Formula & Symmetry & Case & Method & θ$_D$ from elastic constants [K] & expt. \\
\hline
monoclinic GaAl$_3$N$_2$P$_2$ & Pm & - & PET-OMat-S (machine-learned potential) & 600.2 & - \\
trigonal NiZnSn$_2$ & P$\bar{3}$m1 & - & DFT-LDA & 301.0 & - \\
rhombohedral aluminum phosphide & R$\bar{3}$m & - & GGA-PBEsol & 510.6 & AlP (F-43m): Debye temperature 687 K (300 K) \\
ScCuOSe & Pmm2 & - & GGA-PBE & 377.0 & - \\
tetragonal YSc$_2$InN$_4$ & I$\bar{4}$m2 & - & GGA-PBE & 639.1 & - \\
orthorhombic NbOsO$_4$ & Cmmm & - & GGA-PBE & 509.1 & - \\
R8 tin & - & - & r²SCAN & 208.3 & Sn (white, I41/amd): Debye temperature 195 K (calorimetric, low-temperature limit) \\
monoclinic In$_5$GaP$_2$Sb$_4$ & Cm & - & PET-MAD-S 1.6+D3(BJ) (machine-learned potential) & 223.7 & - \\
tetragonal HfNbC$_2$ & P4/mmm & - & DFT-LDA & 665.3 & - \\
orthorhombic potassium chromate & Cmcm & - & GGA-PBEsol & 285.4 & - \\
monoclinic ZrO2 & P21/c & - & GGA-PBE & 565.6 & - \\
galena (lead sulfide) & Fm$\bar{3}$m & initial space group Pmmn & GGA-PBE & 220.5 & Debye temperature 225 K (cubic NaCl, calorimetric, 3-D Debye fit to heat capacity, 50 K to room temperature) \\